Formula; Symmetry; Theory; Remark; Mixing energy relative to In3Bi2 and In3Pt2 in the P-3m1 structure [meV atom⁻¹]
In3BiPt; Cm; HSE06 hybrid DFT; doubtful: the cell and its end members may not have kept one structure; 25.35